crystal, space group, case, method, remark, "E_ads(dissociated H2, adjacent fragments, RPBE) [eV]"
(10-12)-oriented Al1 Co3 Fe2 surface, "P-3m1, trigonal", -, RPBE, "on (10−12), next to Co and Fe", -1.01
Ca4ZnIn3, P4/mmm, (110) surface, RPBE, "on (110), nearest to In", -0.19
(010)-oriented Cu2 S3 Si1 Te1 Zn1 surface, "Cm, monoclinic", -, RPBE, "on (010), next to Cu, S and Zn", 0.33
(010)-oriented Sb2 Sc3 Se1 surface, "Immm, orthorhombic", -, RPBE, "on (010), next to Sc", 1.25
LaNi2P2, I4/mmm, (103) surface, RPBE, "on (103), next to La, Ni and P", 0.60
(010)-oriented Au1 Be1 Ta1 surface, "Cmcm, orthorhombic", -, RPBE, "on (010), next to Au and Ta", -0.04
(101)-oriented Mn1 Si2 surface, "P4/mmm, tetragonal", -, RPBE, "on (101), next to Mn", 0.15
(11-21)-oriented In1 Mg1 Tm1 surface, "P-62m, hexagonal", -, RPBE, "on the MgIn side of (11−21), next to In, Mg and Tm", -0.76